orthorhombic BaO$_{6}$PbZr$_{2}$ (No. 38) by MACE-MPA-0 (machine-learned potential) -> ΔH$_{f}$ -2.98 eV atom⁻¹
orthorhombic Nb$_{3}$O$_{8}$Ti (No. 71), ε$_{biax}$ = -2% in the (001) plane by r²SCAN -> cell volume per atom 11.1 Å3/atom
HoOs2Pb2 (I4/mmm) by GGA-PBE -> magnetization M 0.72 μ_B/atom
trigonal BiCuPdSn (No. 156) by rev-vdW-DF2 -> cell volume per atom 21.8 Å3/atom